Simulation summary

Si vacancy near the HfSiO4/Si(001) interface, 4.6 Å into the Si from interface 1, the upper (001) face of Si against HfSiO4, at a site bonded to 4 Si by hybrid DFT (HSE06) (remark: one site in one model; a nearby site is lower; a lower state of another sort isn't counted; not converged with the cell's size; this method missed its lab check; includes rebonding) => energy level above the valence band of silicon for a vertical change of charge state from 0 to -1 1.15 eV, energy gained by relaxing the defect in charge state -1 from the geometry of charge state 0 0.36 eV, energy level above the valence band of silicon for a vertical change of charge state from -1 to 0 0.33 eV, energy gained by relaxing the defect in charge state 0 from the geometry of charge state -1 0.46 eV, ΔQ between the relaxed geometries of charge states 0 and -1 6.5 amu^½ Å
Si-Si bond rupture of SiH2-Si under attack by HF2⁻ (with NH4⁺) in aqueous solution, on an edge of a ten-atom cage of silicon with H caps, as on a (100) face (cluster model), 3 further explicit waters, etchant at 1 mol/L, its parts already together, associative path by r2SCAN-D4/SMD//B3LYP-D4 (remark: this method missed its lab check) => free energy of the pre-reaction complex with respect to the isolated reactants at 25 °C 26.6 kJ/mol, first transition-state Gibbs energy referenced to infinitely separated reactants (silicon–fluorine bond formation and 2 hydrogen transfers, 25 °C) 74.2 kJ/mol, Gibbs energy change from the separated reactants to the first intermediate (adduct) at 25 °C 61.0 kJ/mol, G(INT2) − G(separated reactants) at 25 °C (bond broken, new group on the center) 92.6 kJ/mol, free energy of the H-transfer transition state TS3 relative to the isolated reactants at 25 °C 97.6 kJ/mol, free energy of the product complex with respect to the isolated reactants at 25 °C -30.8 kJ/mol